Calculated properties

With HSE06, we obtain for C on N's site next to Mg on B's site in BN (F-43m) (charge +1, spin 1/2, about C1 symmetry, nucleus: B with 4 N at 1.52 to 1.58 Å, 1.52 Å from the atom with the most spin) (remark: probably depends on the cell's size; in a test radical the isotropic part was over 25% off the all-electron value) an A(¹¹B) principal value (smallest in magnitude) of -13.3 MHz, an intermediate-magnitude principal value of the ¹¹B hyperfine tensor of -16.2 MHz, a largest-magnitude principal value of A(¹¹B) of -18.2 MHz and a core contribution to A_iso(¹¹B) of 1.17 MHz.
Calculations on the Na_i–B_Si center in low quartz (SiO2) (charge +1, spin 1/2, about C1 symmetry, nucleus: B with 3 O at 1.35 to 1.39 Å, part of the defect, 2.57 Å from the atom with the most spin) with HSE06 (remark: not fully relaxed; in a test radical the isotropic part was over 25% off the all-electron value) yield an A(¹¹B) principal value (smallest in magnitude) of -1.25 MHz, an intermediate-magnitude principal value of the ¹¹B hyperfine tensor of -1.75 MHz, a largest-magnitude principal value of A(¹¹B) of 1.90 MHz and a core contribution to A_iso(¹¹B) of 0.10 MHz.